Q: What does DFT-r2SCAN give for a neutral Mg(Zr) center in SnZr₂Mg [I4/mmm] (36-atom supercell)?
A: The mean outward shift of the defect site's first shell of neighbours is -0.005 Å and the largest shift of a host atom is 0.041 Å.

Q: What does DFT-PBEsol give for AlZnTi₂ [P4/mmm]?
A: The bulk modulus is 121 GPa.